crystal & system & theory & remark & activation barrier (from the adsorbed state) [eV] & transition-state energy (relative to the separated reactants) [eV] \\
\hline
amorphous HfO2 with 6.7 OH per nm² & reaction Si2H6 → SiH3* + SiH3*, 1.19 nm² cell & rev-vdW-DF2//r2SCAN+rVV10 & r2SCAN+rVV10 missed its lab check on barriers; one patch of a glass that a learned potential made; other bonds change too & 0.79 & 0.29 \\